DFT results

GGA-PBEsol run on bare beta-Ga2O3 (010), band of the rock of CH3 bonded to N (mixed with the antisymmetric deformation of CH3 bonded to N; the highest in wavenumber of 3 such; one mode per cell) at the reacting site after the step SiMe3(NMe2) → SiMe3* + NMe2*, supercell cross-section 1.4 nm² (remark: not checked against measurements; the product may have lower forms; rough, from few k-points) finished: per-cell infrared absorption intensity summed over x and y in the surface plane = 2.4 km/mol
r²SCAN+rVV10 run on clean W(110), band of the symmetric C-H stretch of CH2 bonded to C and Ru (2 modes per cell) at the reacting site after the step Ru(dmbd)(CO)3 → Ru(dmbd)(CO)2* + CO* (dmbd = 2,3-dimethylbutadiene), supercell cross-section 1.1 nm² (remark: not checked against measurements; the product may have lower forms) finished: integrated IR absorption intensity per cell, polarised along the surface normal = 7.0 km/mol
r²SCAN+rVV10 run on amorphous InGaZnO4 with 6.9 OH per nm², band of the antisymmetric Si-Cl stretch of Cl bonded to Si (3 modes per cell) at the reacting site before the step O-H* + O-Si(SiCl3)Cl2* → (O)2Si(SiCl3)Cl* + HCl (earlier: Si2Cl6 binds at O-H and loses Cl as HCl; SiCl3 = trichlorosilyl), 1.2 nm² cell (remark: not checked against measurements; one small patch, and a learned potential made the glass) finished: integrated IR absorption intensity per cell, polarised along the surface normal = 56 km/mol
rev-vdW-DF2 run on amorphous SiO2 slab bearing 4.1 OH per square nanometer of surface, band of the bend of OH bonded to Si (mixed with the motion of the slab's own bonds; Si-O stretch of OH bonded to Si; the 2nd highest in wavenumber of 3 such; one mode per cell) at the reacting site before the step O-H* + SiMe3(OEt) → O-SiMe2(OEt)* + CH4, supercell cross-section 1.5 nm² (remark: not checked against measurements; one small patch, and a learned potential made the glass; less sure, as it couples to atoms that were held) finished: integrated IR absorption intensity per cell, polarised along the surface normal = 62 km/mol
rev-vdW-DF2 run on clean Mo(110), band of the Mo-C stretch of C bonded to three Mo, O and W (the lower in wavenumber of 2 such; one mode per cell) at the reacting site after the step W(CO)6 → W(CO)5* + CO*, supercell cross-section 1.1 nm² (remark: not checked against measurements; the product may have lower forms) finished: integrated IR absorption intensity per cell, polarised along the surface normal = 0.1 km/mol
GGA-PBEsol run on (0001) face of beta-Si3N4 carrying 6.0 NH2 sites and 6.0 NH sites per nm², band of the symmetric N-H stretch of weakly hydrogen-bonded NH2 bonded to Si (5 modes per cell) at the reacting site before the step N-MoF5* + N2H4 → N-MoF4(NHNH2)* + HF (earlier: MoF6 binds at N-H and loses F as HF; one surface proton had also moved), supercell cross-section 1.5 nm² (remark: not checked against measurements; rough, from few k-points) finished: per-cell infrared absorption intensity summed over x and y in the surface plane = 460 km/mol
r²SCAN+rVV10 run on clean, 2×1-reconstructed (001) face of silicon, band of the scissor of BH2 bonded to Si and Sn (one mode per cell) at the reacting site after the step BH3(g) → BH2* + H* (at the two atoms of one dimer (bare Si and bare Sn)), supercell cross-section 2.4 nm² (remark: not checked against measurements; the product may have lower forms) finished: integrated IR absorption intensity per cell, polarised along the surface normal = 10 km/mol
GGA-PBEsol run on GaAs(110), with one OH on each top Ga and one H on each top As, band of the O-H stretch of OH bonded to Ga (the lower in wavenumber of 2 such; one mode per cell) at the reacting site after the step O-H* + SiMe3(NMe2) → O-SiMe3* + HNMe2, 1.4 nm² cell (remark: not checked against measurements; the product may have lower forms) finished: integrated IR absorption intensity per cell, polarised along the surface normal = 4.5 km/mol
rev-vdW-DF2 run on α-Al2O3(0001) (hydroxylated, bridging OH: 15.3 nm⁻²), band of the O-H stretch of OH bonded to two Al (the higher in wavenumber of 2 such; 2 modes per cell) at the reacting site before the step O-H* + HfBr4 → O-HfBr3* + HBr, supercell cross-section 1.4 nm² (remark: not checked against measurements) finished: integrated IR absorption intensity per cell, polarised along the surface normal = 20 km/mol
r²SCAN+rVV10 run on Ge(110) with adsorbed H covering the rest of the surface, band of the Ge-H stretch of GeH bonded to three Ge (one mode per cell) beside the reacting site before the step SiH3CH3(g) → SiH2CH3* + H* (at two bonded surface atoms (bare Ge and bare Ge)), supercell cross-section 1.4 nm² (remark: not checked against measurements) finished: integrated IR absorption intensity per cell, polarised along the surface normal = 17 km/mol
r²SCAN+rVV10 run on clean Ir(111), band of the twist of CH2 bonded to C and Ir (mixed with the rock of CH3 bonded to C; one mode per cell) at the reacting site after the step ZnEt* → Zn* + Et* (earlier: ZnEt2 dissociates at its bond to Et), supercell cross-section 1.0 nm² (remark: not checked against measurements; noisy force constants; the product may have lower forms) finished: integrated IR absorption intensity per cell, polarised along the surface normal = 0.1 km/mol
r²SCAN+rVV10 run on H-terminated Si0.5Ge0.5(100)-(2×1) (one H per dimer atom), band of the antisymmetric deformation of CH3 bonded to C (mixed with the scissor of CH2 bonded to C and N; antisymmetric deformation of CH3 bonded to N; 8 modes per cell) at the reacting site after the step Si-H* + Hf(NEtMe)4 → Si-Hf(NEtMe)3* + HNEtMe, supercell cross-section 1.2 nm² (remark: not checked against measurements; one random arrangement of the alloy; the product may have lower forms) finished: integrated IR absorption intensity per cell, polarised along the surface normal = 10 km/mol
rev-vdW-DF2 run on hydroxylated monoclinic HfO2(-111), with 2.3 terminal OH and 2.3 bridging OH per nm², band of the symmetric Mo-O stretch of O bonded to Hf and Mo (one mode per cell) at the reacting site after the step O-MoO2Cl* + H2O → O-MoO2(OH)* + HCl (earlier: MoO2Cl2 binds at O-H and loses Cl as HCl), 1.3 nm² cell (remark: not checked against measurements; the product may have lower forms) finished: integrated IR absorption intensity per cell, polarised along the surface normal = 24 km/mol
r²SCAN+rVV10 run on zinc-blende ZnS(110), with one H2S for each top Zn, a third of them split into SH and H, band of the Mo-S stretch of S bonded to Mo and Zn (one mode per cell) at the reacting site after the step S-H* + MoO2Cl2 → S-MoO2Cl* + HCl, 1.2 nm² cell (remark: not checked against measurements; the product may have lower forms) finished: integrated IR absorption intensity per cell, polarised along the surface normal = 24 km/mol